compound	space group	method	result
Cu2SrKTe4(100)	I4mm	r2SCAN+rVV10	work function 4.3 eV
TiPdF6	R-3	r2SCAN	volume 14 Å³ per atom
GaTi2Si3(111)	Amm2	r2SCAN	surface energy 1.8 J/m²
CrAgRb2Cl6	P-3m1	HSE06	calculated least direct gap 3.28 eV